Simulation summary

PbZr$_{2}$C MAX phase, spin-orbit: if heavy; Ziman's formula (on r2SCAN's electron-phonon coupling, with PBEsol's spin-orbit correction); phonon-limited (1/ρ)(dρ/dT) at T = 300 K 0.380 % per K
monoclinic TiTbO$_{3}$F (C2/m, No. 12); HSEsol (remark: 4f levels left out); theoretical bandgap 5.34 eV
LiBiO3 (Pccn); r2SCANh; atomic volume 11.6 Å^3/atom
monoclinic TbS$_{2}$H (P2$_{1}$/m, No. 11); r²SCAN; atomic volume 19.3 Å^3/atom